Q: What does PET-OMat-S (machine-learned potential) give for RhCo2CuAl2 (P-4m2)?
A: The lowest optical-branch frequency at the BZ center (negative for an imaginary mode) is -115.0 cm-1.

Q: What does GFN1-xTB (tight binding) give for Al4P3As (R-3m) (remark: without LO-TO splitting)?
A: The top zone-centre optical mode is 274 cm-1.

Task: estimate the LDA result for KLaZr2O6 (Amm2) (remark: doubtful: it includes the strain energy of another functional's geometry).
Answer: ΔH_f -3.59 eV per atom

Q: What does PBE give for TiWAl10 (P312)?
A: The ΔH_f is -0.17 eV per atom.